optB88-vdW//rev-vdW-DF2 gives the reaction Mo(CH2CHCH2)Cp(CO)2(g) + 16/3 O3(g) → Mo(s) + 8 CO2(g) + 2 CO(g) + 5 H2(g) (remark: this method missed its lab check, putting depositions too far uphill) a reaction energy (electronic) of -37.41 eV, a Gibbs free energy of reaction at 200 °C and 1 bar partial pressure of each gas of -43.47 eV, a Gibbs free energy of reaction at 300 °C and 1 bar partial pressure of each gas of -44.59 eV and a Gibbs free energy of reaction at 400 °C and 1 bar partial pressure of each gas of -45.70 eV.
rev-vdW-DF2 predicts that the reaction Ru(MeCp)2(g) + 6 N2H4(g) → Ru(s) + 12 HCN(g) + 13 H2(g) (remark: this method missed its lab check, putting depositions too far uphill) has a reaction energy (electronic) of 14.28 eV, a Gibbs free energy of reaction at 200 °C and 1 bar partial pressure of each gas of -1.53 eV, a Gibbs free energy of reaction at 300 °C and 1 bar partial pressure of each gas of -4.07 eV and a Gibbs free energy of reaction at 400 °C and 1 bar partial pressure of each gas of -6.65 eV.
RPBE//rev-vdW-DF2 gives the reaction 1/2 [RhCl(CO)2]2(g) → Rh(s) + 1/2 Cl2(g) + 2 CO(g) (remark: this method missed its lab check, putting depositions too far uphill) a reaction energy (electronic) of 2.57 eV, a Gibbs free energy of reaction at 200 °C and 1 bar partial pressure of each gas of 1.13 eV, a Gibbs free energy of reaction at 300 °C and 1 bar partial pressure of each gas of 0.85 eV and a Gibbs free energy of reaction at 400 °C and 1 bar partial pressure of each gas of 0.59 eV.